At the r2SCAN level, ZnBe₃Se₄ (P4̄3m) shows an energy above the convex hull of 25 meV atom⁻¹, a cohesive energy of 3.76 eV/atom and a density of 4.57 g/cm^3.
At the r2SCAN level, the Zn 2p core level of BaZnF₄ (Cmc2₁) (reference: zinc, in space group 194) shows a binding energy relative to the valence band maximum of 1019.39 eV, a XPS chemical shift of -2.41 eV, an initial-state contribution to the binding energy shift of -5.70 eV and a final-state screening contribution to the chemical shift of 3.28 eV.
According to r²SCAN+rVV10, Ba3Se2S (Immm) (at 600 K) has a force from third-order IFCs as % of that from second-order IFCs at classical thermal displacements of 26, a percent of heat-carrying phonon scattering due to four-phonon processes of 16 and a 100 × κC/(κP + κC) of 7.
At the r²SCAN+U and HSE06 level, Sr₂FeAuO₆ (C2/m) shows a high-frequency dielectric constant of 7.67, an ionic dielectric constant of 17.0, a real part of the refractive index of 2.77, a birefringence of 0.043, a sub-bandgap reflectance of 0.220 and an αe of 20.3 Å³ per formula unit.
At the r²SCAN+rVV10 level, InSbSe₂ (R3̄m) (T = 300 K) (remark: metallic, and in good metals electrons carry most of the heat; the lattice part leaves out scattering by electrons, so may be too high) shows a phononic part of the thermal conductivity for heat flow along the crystallographic a axis of 1.2 W m⁻¹ K⁻¹, a lattice thermal conductivity along the b axis of 1.2 W m⁻¹ K⁻¹ and a lattice thermal conductivity along the c axis of 0.93 W m⁻¹ K⁻¹.
According to r2SCAN, BaPt₂S₄ (P2₁/m) (T = 300 K) has a phonon frequency below which 50% of the heat is carried for a grain size of 100 nm of 50 cm^-1 and a phonon frequency below which 90% of the heat is carried for a grain size of 100 nm of 168 cm^-1.
At the r²SCAN+SOC level, holes in the valence band of kieserite (MgSO₄·H₂O) (remark: The holes are so heavy that they may hop rather than move in bands, which the calculation assumes) shows a thermoelectric power (TEP) at 900 K with doping of 1e+18 per cubic centimetre of 866 μV K⁻¹, a thermoelectric power (TEP) at 900 K with doping of 1e+19 per cubic centimetre of 667 μV K⁻¹, a thermoelectric power (TEP) at 900 K with doping of 1e+20 per cubic centimetre of 469 μV K⁻¹ and a thermoelectric power (TEP) at 900 K with doping of 1e+21 per cubic centimetre of 273 μV K⁻¹.
At the HSE06+SOC level, holes in the valence band of ordered GeSe₀.₇₅S₀.₂₅ (Pmn2₁) shows a thermoelectric power (TEP) at 900 K with doping of 1e+18 per cubic centimetre of 662 μV K⁻¹, a thermoelectric power (TEP) at 900 K with doping of 1e+19 per cubic centimetre of 492 μV K⁻¹, a thermoelectric power (TEP) at 900 K with doping of 1e+20 per cubic centimetre of 298 μV K⁻¹ and a thermoelectric power (TEP) at 900 K with doping of 1e+21 per cubic centimetre of 132 μV K⁻¹.
According to HSE06, PbTi₂O₆ (C2/m) has a high-frequency dielectric constant of 5.73, a real part of the refractive index of 2.39, a birefringence of 0.163, a sub-bandgap reflectance of 0.169 and an αe of 15.8 Å³ per formula unit.
According to r²SCAN+rVV10, TlBi₂Cl₇ (P1̄) has a mean on-site interatomic force constant (IFC) for Tl of 19 N/m, a mean on-site interatomic force constant (IFC) for Bi of 124 N/m and a mean on-site interatomic force constant (IFC) for Cl of 57 N/m.
According to r2SCAN, rosiaite-type PbSb₂O₆ (T = 300 K) has a median speed of heat-carrying phonons along the lowest-κ direction of 1.4 km/s and a median lifetime of the phonons responsible for heat conduction along the hardest heat-flow direction of 10 ps.
According to r2SCAN, m-ZrO₂ has a high-frequency dielectric constant of 4.86, an ionic dielectric constant of 15.2, a real part of the refractive index of 2.20, a birefringence of 0.095, a sub-bandgap reflectance of 0.141 and an αe of 4.76 Å³ per formula unit. Experimentally, it has a refractive index of 2.2 (baddeleyite, at 589 nm) and a size of the birefringence of 0.07 (baddeleyite, single crystal, at 589 nm). Experimentally, ZrO2 (phase not stated) has an electronic permittivity of 4.8 (from refractive index squared).
At the r²SCAN+rVV10 level, TlFeSe2 (C2/m) (at 300 K) shows a phonon frequency below which 50% of the heat is carried for a grain size of 100 nm of 100 cm^-1 and a phonon frequency below which 90% of the heat is carried for a grain size of 100 nm of 267 cm^-1.
According to r²SCAN+rVV10, AgBiP2S6 (P-1) has an energy above the convex hull of 0.0 meV atom⁻¹, a cohesive energy of 3.48 eV/atom, a density of 4.33 g/cm^3 and a ΔHf (incl. SOC) of -0.320 eV/atom.
According to r²SCAN+rVV10, C₂H₁₀CdCl₄N₂ (P2₁/c) has an rms vibrational amplitude of Cl in the a direction at 298 K of 0.161 Å, an rms vibrational amplitude of Cl in the b direction at 298 K of 0.167 Å and an rms displacement of Cl along c at 298 K of 0.168 Å.
According to r2SCAN, SrCaLaSbO₆ (Pc) has a calculated lowest direct energy gap with spin–orbit effects of 4.82 eV.